{"compound": "hydroxylated β-Ga2O3(010) with 5.8 terminal and 5.8 bridging OH/nm²", "system": "reaction O-GaEt2* + O3 → O-GaEt(CH2CH2-OOOH)* (oxidant's insertion; following O-H* + GaEt3 → O-GaEt2* + C2H6; the grafted Ga is bonded to one O and one OH of the surface), 1.37 nm² simulation cell", "method": "r²SCAN+rVV10", "new C-O bond length in the product [Å]": 1.44, "new H-O bond length in the product [Å]": 0.98}